First-principles data

Q: What does PBEsol give for the (001) surface of cubic S (sulphur) in #221 (20.3 Å film) (remark: doubtful: the cells may differ in a second way, such as a distortion that only some of them made, so their differences needn't come from the stated change)?
A: The work function Φ is 5.5 eV.
As measured, S (Fddd) has a work function of 5.4 eV.